Computed values

NiCeGeN (space group P4/nmm) was studied in r²SCAN, where its formation energy equals -0.98 eV per atom. Within r²SCAN, TlNi2Y4Ge4 (space group C2/m) is found to have a formation energy of -0.81 eV per atom. gadolinium dodecaboride (space group Fm-3m) was studied in r²SCAN, where its formation energy equals -0.25 eV per atom. CaMn7O12 (space group Im-3) was studied in r²SCAN+rVV10, where its formation energy equals -2.30 eV per atom. Within r²SCAN, AgBa2TeO6 (space group I4/mmm) is found to have a formation energy of -1.87 eV per atom. PdNaKC2 (space group P-3m1) was studied in r²SCAN+rVV10, where its formation energy equals 0.02 eV per atom. La3LiO (space group Pm-3m) was studied in r²SCAN, where its formation energy equals -1.15 eV per atom. Within r²SCAN, FePO4 (space group P2) is found to have a formation energy of -2.08 eV per atom. Experiment gives FePO4 (phase not stated) a formation enthalpy of -299.6 kcal/mol (298 K). Within r²SCAN, Li5PCl2 (space group R-3m) is found to have a formation energy of -1.32 eV per atom. CoLi3F6 (space group C2/m) was studied in r²SCAN+U, where its formation energy equals -2.77 eV per atom. Within r²SCAN+rVV10, Ta2Cu5S8 (space group I-4m2) is found to have a formation energy of -0.68 eV per atom. Within r²SCAN, Rh3Th2Ge (space group P6_3/mmc) is found to have a formation energy of -0.90 eV per atom. Within r²SCAN+rVV10, cadmium antimonide (space group Fm-3m) is found to have a formation energy of 0.07 eV per atom. Experimentally, CdSb (Pbca) has a formation enthalpy of -15.1 kJ/mol (298 K). Si2(CN2)N2 (space group P42/m) was studied in r²SCAN, where its formation energy equals -0.69 eV per atom. Within GGA-PBE, Co5PrP3 (space group Cmcm) is found to have a formation energy of -0.78 eV per atom. Ag6GdGe2 (space group I4/mmm) was studied in r²SCAN, where its formation energy equals -0.19 eV per atom. Within r²SCAN+rVV10, TlMgIBr2 (space group Pnma) is found to have a formation energy of -1.27 eV per atom. Within HSE, Cu3YS3 (space group R-3) is found to have a formation energy of -1.05 eV per atom. La2NiO3F2 (space group Cccm) was studied in r²SCAN+U, where its formation energy equals -3.36 eV per atom. Within GGA-PBE, BiRhLa (space group Pnma) is found to have a formation energy of -0.76 eV per atom. Within r²SCAN+rVV10, sodium tetrachlorocobaltate (space group Pnma) is found to have a formation energy of -1.67 eV per atom. gadolinium diboride (space group P6/mmm) was studied in r²SCAN, where its formation energy equals -0.52 eV per atom. Within r²SCAN, α-VSr2O4 (space group I4/mmm) is found to have a formation energy of -3.04 eV per atom. Within GGA-PBE, Mn2Pd (space group I4/mmm) is found to have a formation energy of -0.06 eV per atom.